Computed values

HSE06 gives a tungsten interstitial defect (Wᵢ) in fluorite calcium difluoride (remark: the guest may have taken a host atom's site) a distance from the W atom to its nearest neighbour, F (charge +5) of 1.91 Å. HSE06 gives W on Al's site in α-AlF3 in R-3c a distance from the W atom to its nearest neighbour, F (charge +3) of 1.82 Å, a displacement of the W atom from the lattice site (charge +3) of 0.00 Å, a distance from the W atom to its nearest neighbour, F (charge +2) of 1.86 Å, a displacement of the W atom from the lattice site (charge +2) of 0.00 Å, a distance from the W atom to its nearest neighbour, F (charge +1) of 1.94 Å and a displacement of the W atom from the lattice site (charge +1) of 0.00 Å.